* Cr1 Nb3 in P4/mmm: r2SCAN electronic DOS in a window of about ±0.2 eV centered on the Fermi energy 1.133 states/eV per atom, mean Fermi velocity ⟨vF⟩ 4.632 10⁵ m/s
* Ca2 Hf1 Sb4 Zr1 in P2/m: PBEsol electronic DOS in a window of about ±0.2 eV centered on the Fermi energy 0.233 states/eV per atom, modulus of rigidity (Hill average) 31.71 GPa, Hill Young's modulus EH 80.99 GPa, Hill-averaged Poisson ratio 0.277, aggregate compressional wave velocity VP 3.996 km s⁻¹, isotropic aggregate VS 2.219 km s⁻¹
* Cu1 Sn1 Sr1 in P4/nmm: WC electronic DOS in a window of about ±0.2 eV centered on the Fermi energy 0.542 states/eV per atom
* Rh5 Zn1 in P4/mmm, (001) plane strained biaxially by +2.4%: LDA electronic DOS in a window of about ±0.2 eV centered on the Fermi energy 1.278 states/eV per atom, total energy per atom referenced to zero strain 15.64 meV/atom, mean in-plane stress σ∥ (positive = tensile) 7.176 GPa
* Ta3 V2 in R3̄m: PBEsol electronic DOS in a window of about ±0.2 eV centered on the Fermi energy 1.491 states/eV per atom, modulus of rigidity (Hill average) 53.94 GPa, Hill Young's modulus EH 148.6 GPa, elastic tensor component C11 265.0 GPa, elastic tensor component C12 171.1 GPa, elastic tensor component C13 166.7 GPa
* As1 Ge1 Ni6 in P4/mmm: PBEsol electronic DOS in a window of about ±0.2 eV centered on the Fermi energy 0.609 states/eV per atom, modulus of rigidity (Hill average) 88.68 GPa, Hill Young's modulus EH 233.9 GPa, elastic tensor component C11 311.4 GPa, elastic tensor component C12 167.5 GPa, elastic tensor component C13 166.2 GPa
* Ir1 Nb1 Zn1 in P6̄2m: PBEsol electronic DOS in a window of about ±0.2 eV centered on the Fermi energy 0.825 states/eV per atom, modulus of rigidity (Hill average) 79.88 GPa, Hill Young's modulus EH 214.5 GPa, elastic tensor component C11 377.0 GPa, elastic tensor component C12 189.3 GPa, elastic tensor component C13 149.4 GPa
* N3 Ta2 V1 in Cm, lattice parameters set to Ta₂NbN₃ values: HSE06 electronic DOS in a window of about ±0.2 eV centered on the Fermi energy 0.041 states/eV per atom
* Al1 Co1 Ir1 Ti1 in F4̄3m, under 12 GPa pressure: MS-PBEl electronic DOS in a window of about ±0.2 eV centered on the Fermi energy 0.260 states/eV per atom, mean Fermi velocity ⟨vF⟩ 4.644 10⁵ m/s, spin polarization near the Fermi level 100 %, maximum local spin moment 1.181 Bohr magnetons
* Al1 La1 in Pm3̄m, lattice parameters set to YAl values: LDA electronic DOS in a window of about ±0.2 eV centered on the Fermi energy 0.477 states/eV per atom, mean Fermi velocity ⟨vF⟩ 4.374 10⁵ m/s
* L12 TiPd₃ in Pm3̄m, uniaxially strained by +1.5% along [111]: PBEsol (remark: doubtful: the average over energy may be far from the value at the Fermi level itself, and can even change the other way) electronic DOS in a window of about ±0.2 eV centered on the Fermi energy 0.569 states/eV per atom, mean Fermi velocity ⟨vF⟩ 2.058 10⁵ m/s
* Hf1 N1 in P6₃/mmc: r2SCAN electronic DOS in a window of about ±0.2 eV centered on the Fermi energy 0.251 states/eV per atom, mean Fermi velocity ⟨vF⟩ 5.367 10⁵ m/s, modulus of rigidity (Hill average) 175.4 GPa, Hill Young's modulus EH 436.6 GPa, elastic tensor component C11 564.0 GPa, elastic tensor component C12 160.8 GPa; vs expt.: Hf1 N1 (NaCl type, Fm-3m): Young's modulus = 464 GPa; Hf1 N1 (cubic, Fm-3m): shear modulus = 202 GPa
* V2AuCu in P4/mmm: LDA electronic DOS in a window of about ±0.2 eV centered on the Fermi energy 1.070 states/eV per atom, mean Fermi velocity ⟨vF⟩ 3.108 10⁵ m/s
* L12 NiPt3 in Pm-3m: r2SCAN electronic DOS in a window of about ±0.2 eV centered on the Fermi energy 1.328 states/eV per atom, mean Fermi velocity ⟨vF⟩ 3.452 10⁵ m/s, spin polarization near the Fermi level -40.92 %, maximum local spin moment 1.057 Bohr magnetons
* W3VC2Si2 in P3m1, on the lattice of W3TiC2Si2: PBEsol+SOC electronic DOS in a window of about ±0.2 eV centered on the Fermi energy 0.589 states/eV per atom
* 1T-TiSe₂: rMS-RPBEl electronic DOS in a window of about ±0.2 eV centered on the Fermi energy 0.243 states/eV per atom, mean Fermi velocity ⟨vF⟩ 3.392 10⁵ m/s
* PdAgC2 in P63/mmc: MS1 electronic DOS in a window of about ±0.2 eV centered on the Fermi energy 0.423 states/eV per atom
* Mo3 Ta1 W2 in P2/m, lattice parameters set to Ti₂TaMo₃ values: r2SCAN electronic DOS in a window of about ±0.2 eV centered on the Fermi energy 0.401 states/eV per atom, polarization-averaged intraband plasma energy 7.045 eV, direction-averaged ρλ 8.980 10⁻¹⁶ Ω m²
* ordered Sn₀.₃Si₀.₇ in I4̄m2, under 1 GPa pressure: LAK electronic DOS in a window of about ±0.2 eV centered on the Fermi energy 0.087 states/eV per atom
* Ba1 In1 La1 Zn3 in P3m1: PBEsol electronic DOS in a window of about ±0.2 eV centered on the Fermi energy 0.799 states/eV per atom
* PtPd3 in Cmmm: r2SCAN electronic DOS in a window of about ±0.2 eV centered on the Fermi energy 1.902 states/eV per atom, mean Fermi velocity ⟨vF⟩ 2.717 10⁵ m/s, polarization-averaged intraband plasma energy 6.950 eV, direction-averaged ρλ 4.910 10⁻¹⁶ Ω m²
* Ag1 In1 Mg1 Pt1 in F4̄3m, lattice parameters set to MgPtCuIn values: WC electronic DOS in a window of about ±0.2 eV centered on the Fermi energy 0.278 states/eV per atom, mean Fermi velocity ⟨vF⟩ 11.97 10⁵ m/s
* HfTiVN3 in P3m1, +1.6% biaxial strain in the (0001) plane: r2SCAN+SOC electronic DOS in a window of about ±0.2 eV centered on the Fermi energy 0.508 states/eV per atom, total energy per atom referenced to zero strain 6.756 meV/atom, mean in-plane stress σ∥ (positive = tensile) 6.751 GPa
* SrCaIr4Ge4 in Cmmm: SCAN electronic DOS in a window of about ±0.2 eV centered on the Fermi energy 0.244 states/eV per atom
* ordered Si₀.₅Ge₀.₂₅Sn₀.₂₅ in R3m, under 8 GPa pressure: OFR2 electronic DOS in a window of about ±0.2 eV centered on the Fermi energy 0.081 states/eV per atom
* ordered Sn₀.₁₂₅Si₀.₃₇₅Ge₀.₅ in P3m1, under 1.5 GPa pressure: optB88-vdW electronic DOS in a window of about ±0.2 eV centered on the Fermi energy 0.112 states/eV per atom
* Ag1 Cu1 Sc1 Sn1 in F4̄3m: r2SCAN electronic DOS in a window of about ±0.2 eV centered on the Fermi energy 0.304 states/eV per atom, mean Fermi velocity ⟨vF⟩ 7.923 10⁵ m/s
* Ag2 Cu1 Pd5 in I4/mmm: HSE06 (remark: doubtful) electronic DOS in a window of about ±0.2 eV centered on the Fermi energy 0.473 states/eV per atom
* Sn2Se in P63/mmc: WC (remark: doubtful) electronic DOS in a window of about ±0.2 eV centered on the Fermi energy 0.402 states/eV per atom
* EuGe2-type BaSi₂, shear strain of +3.6% between the [0001] and [11̄00] directions: PBEsol electronic DOS in a window of about ±0.2 eV centered on the Fermi energy 0.381 states/eV per atom, mean Fermi velocity ⟨vF⟩ 5.726 10⁵ m/s, polarization-averaged intraband plasma energy 4.111 eV, direction-averaged ρλ 20.20 10⁻¹⁶ Ω m², total energy per atom referenced to zero strain 5.176 meV/atom, shear stress τ 1.886 GPa
* Al1 N1 Ti2 in P6₃/mmc: SCAN+rVV10 electronic DOS in a window of about ±0.2 eV centered on the Fermi energy 0.432 states/eV per atom
* Al4 Ni1 Pd1 Ru4 in Amm2: PBEsol electronic DOS in a window of about ±0.2 eV centered on the Fermi energy 1.094 states/eV per atom